Simulation summary

compound  case  functional  remark  isotropic hyperfine coupling constant a_iso for ⁶³Cu [MHz]
α-Al2O3  substitutional carbon on the oxygen site complexed with an interstitial copper atom, charge +1, spin 1, about C1 symmetry, nucleus: Cu with 1 C at 1.89 Å, 5 O at 1.98 to 2.11 Å and 2 Al at 2.21 to 2.27 Å, part of the defect, 1.89 Å from the atom with the most spin  r²SCAN on HSE06 geometries  transition-metal guests' couplings missed their lab check; much of the isotropic part may be the PAW potential's error; the orbital term is left out, and may be large  141